DFT results

We ran DD-RSH-CAM on W incorporated on the Al sublattice (W(Al)) in α-Al2O3 (remark: spin-orbit coupling matters here, and is left out; less sure for a partly filled d or f shell; the host's gap may be too wide) and found that its (+3/+2) thermodynamic transition level above the valence band edge is 3.27 eV, its (+3/+2) thermodynamic transition level below the conduction band edge is 6.71 eV, its (+2/+1) thermodynamic transition level above the valence band edge is 4.18 eV, its (+2/+1) thermodynamic transition level below the conduction band edge is 5.80 eV, its (+1/0) thermodynamic transition level above the valence band edge is 5.35 eV and its (+1/0) thermodynamic transition level below the conduction band edge is 4.63 eV. We ran rev-vdW-DF2//r2SCAN+rVV10 on the reaction HfCp(NMe2)3 → C11H22HfN3* + H* (by C-H scission; HfCp(NMe2)3 = (cyclopentadienyl)tris(dimethylamido)hafnium) at a full inhibitor layer of trimethylamine (bound by NMe3 → C3H8N* + ½ H2; 3.2 per nm²), less one molecule per cell, on bare Ru(0001) slab (slab cell with a surface area of 1.57 nm²) (remark: not checked against measurements) and found that its transition-state level, with the zero of energy at the separated reactants is -0.30 eV, its activation barrier from the adsorbed state is 0.58 eV, its transition-state destabilization by the inhibitor (positive if raised), inhibited minus uninhibited surface at their respective best sites is 2.03 eV and its adsorbed-product state energy with respect to the isolated reactants is -0.88 eV.